First-principles data

HISS predicts that Si_C near the interface of SiO$_{2}$ on polar 4H-SiC faces, structure model 3 (site bound to 4 Si in 4H-SiC, 0.7 Å from interface 1, where its (0001) silicon face meets SiO$_{2}$) (remark: one site in one model; the same calculation in HSE06 missed its lab check) has a transition level above valence band of 4H-SiC (+2/0) of 0.30 eV.

r²SCAN predicts that near-interfacial C-site Si in the Al$_{2}$O$_{3}$/4H-SiC(0001) system (interface 2 between Al$_{2}$O$_{3}$ and the C face, (000$\bar{1}$), of 4H-SiC, site 0.5 Å into the 4H-SiC, bonded to 1 O and 3 Si) (remark: one site in one model; involves a charge that breaks a bond of the interface's own; the same calculation in HSE06 missed its lab check) has a transition level above valence band of 4H-SiC (0/-2) of 1.08 eV.